Task: estimate the r2SCAN result for AlO6SnTa (space group P-31c).
Answer: electrons per atom (filled shells, Al 3p) 0.6, band centre from the valence band top (filled shells, Al 3p) -3.89 eV, electrons per atom (filled shells, Sn 5s) 0.6, band centre from the valence band top (filled shells, Sn 5s) -6.82 eV, electrons per atom (filled shells, Sn 5p) 0.9 and band centre from the valence band top (filled shells, Sn 5p) -4.31 eV

Q: What does r2SCAN give for Cm(BF4)3 (space group P63/m)?
A: The electrons per atom (filled shells, F 2p) is 5.5 and the band centre from the valence band top (filled shells, F 2p) is -3.15 eV.

Q: What does r2SCAN give for KMoO2F3 (space group Imma)?
A: The electrons per atom (filled shells, K 3p) is 6.0, the band centre from the valence band top (filled shells, K 3p) is -10.86 eV, the electrons per atom (filled shells, Mo 4d) is 3.2, the band centre from the valence band top (filled shells, Mo 4d) is -3.93 eV, the electrons per atom (filled shells, O 2p) is 4.6 and the band centre from the valence band top (filled shells, O 2p) is -1.77 eV.

Task: estimate the r2SCAN result for Ca8AuGa2 (space group C2/m).
Answer: electrons per atom (filled shells, Au 5d) 9.8, band centre from the Fermi level (filled shells, Au 5d) -4.52 eV, electrons per atom (filled shells, Ga 4s) 1.7, band centre from the Fermi level (filled shells, Ga 4s) -5.67 eV, electrons per atom (filled shells, Ga 4p) 3.9 and band centre from the Fermi level (filled shells, Ga 4p) -1.06 eV

Task: estimate the r2SCAN result for GeRu4Ti3 (space group Pmmm).
Answer: electrons per atom (filled shells, Ti 3d) 2.7, band centre from the Fermi level (filled shells, Ti 3d) -2.84 eV, electrons per atom (filled shells, Ru 4d) 7.4, band centre from the Fermi level (filled shells, Ru 4d) -3.02 eV, electrons per atom (filled shells, Ge 4s) 1.3 and band centre from the Fermi level (filled shells, Ge 4s) -10.14 eV

Task: estimate the r2SCAN result for Ga4Rh5W (space group P4/mmm).
Answer: electrons per atom (filled shells, W 5d) 4.8, band centre from the Fermi level (filled shells, W 5d) -3.07 eV, electrons per atom (filled shells, Rh 4d) 8.4, band centre from the Fermi level (filled shells, Rh 4d) -3.14 eV, electrons per atom (filled shells, Ga 4s) 1.0 and band centre from the Fermi level (filled shells, Ga 4s) -8.15 eV

Task: estimate the r2SCAN result for Au6Sr5 (space group Cmmm).
Answer: electrons per atom (filled shells, Au 5d) 9.9 and band centre from the Fermi level (filled shells, Au 5d) -4.61 eV

Q: What does r2SCAN give for AuLiS (space group Fddd)?
A: The electrons per atom (filled shells, Au 5d) is 9.6, the band centre from the valence band top (filled shells, Au 5d) is -3.18 eV, the electrons per atom (filled shells, S 3p) is 5.0 and the band centre from the valence band top (filled shells, S 3p) is -3.08 eV.

Q: What does r2SCAN+U give for CoLi2O8S2 (space group P21/c)?
A: The electrons per atom (filled shells, Co 3d) is 7.2, the band centre from the valence band top (filled shells, Co 3d) is -2.30 eV, the electrons per atom (filled shells, S 3p) is 1.2, the band centre from the valence band top (filled shells, S 3p) is -6.69 eV, the electrons per atom (filled shells, O 2p) is 5.0 and the band centre from the valence band top (filled shells, O 2p) is -3.42 eV.

Task: estimate the r2SCAN result for Al5Ba5Ge (space group P-6m2).
Answer: electrons per atom (filled shells, Ge 4p) 4.1 and band centre from the Fermi level (filled shells, Ge 4p) -0.77 eV

Q: What does r2SCAN give for CuGeZr (space group Pnma)?
A: The electrons per atom (filled shells, Ge 4p) is 3.3 and the band centre from the Fermi level (filled shells, Ge 4p) is -3.47 eV.

Q: What does r2SCAN give for Bi2O9S2 (space group P-1)?
A: The electrons per atom (filled shells, Bi 6s) is 1.8, the band centre from the valence band top (filled shells, Bi 6s) is -7.77 eV, the electrons per atom (filled shells, Bi 6p) is 1.2, the band centre from the valence band top (filled shells, Bi 6p) is -4.02 eV, the electrons per atom (filled shells, S 3p) is 1.2 and the band centre from the valence band top (filled shells, S 3p) is -6.19 eV.

Task: estimate the r2SCAN+rVV10 result for PaRb2S6Y2 (space group C2/m).
Answer: electrons per atom (filled shells, S 3p) 4.8 and band centre from the valence band top (filled shells, S 3p) -3.54 eV

Q: What does r2SCAN give for Al7GaLa8O24 (space group Pm-3m)?
A: The electrons per atom (filled shells, Ga 4p) is 0.7, the band centre from the valence band top (filled shells, Ga 4p) is -4.15 eV, the electrons per atom (filled shells, Al 3p) is 0.6, the band centre from the valence band top (filled shells, Al 3p) is -3.92 eV, the electrons per atom (filled shells, O 2p) is 5.0 and the band centre from the valence band top (filled shells, O 2p) is -2.17 eV.

Task: estimate the r2SCAN result for Cr5GaV6 (space group Immm).
Answer: electrons per atom (filled shells, V 3d) 3.9, band centre from the Fermi level (filled shells, V 3d) -1.63 eV, electrons per atom (filled shells, Cr 3d) 5.2, band centre from the Fermi level (filled shells, Cr 3d) -1.65 eV, electrons per atom (filled shells, Ga 4s) 1.2 and band centre from the Fermi level (filled shells, Ga 4s) -7.32 eV

Q: What does r2SCAN give for B2NdOs2 (space group Fddd)?
A: The electrons per atom (filled shells, Nd 5d) is 2.0, the band centre from the Fermi level (filled shells, Nd 5d) is -2.73 eV, the electrons per atom (filled shells, Os 5d) is 6.9, the band centre from the Fermi level (filled shells, Os 5d) is -2.86 eV, the electrons per atom (filled shells, B 2p) is 2.5 and the band centre from the Fermi level (filled shells, B 2p) is -3.61 eV.